DFT results

compound & system & functional & remark & ⁷¹Ga C_Q [MHz] \\
\hline
amorphous InGaZnO4 & Ga atom (bonded to 4 O; 3.86 Å from the defect) at interstitial H (charge -1; as H on metal; nearest metals Ga at 1.6 Å, Zn at 2.9 Å, Ga at 3.2 Å, In at 3.2 Å and Ga at 3.3 Å) & LAK on r2SCAN geometries & such values missed their lab check; a learned potential made the glass; usually not the lowest form at this charge & 27.8 \\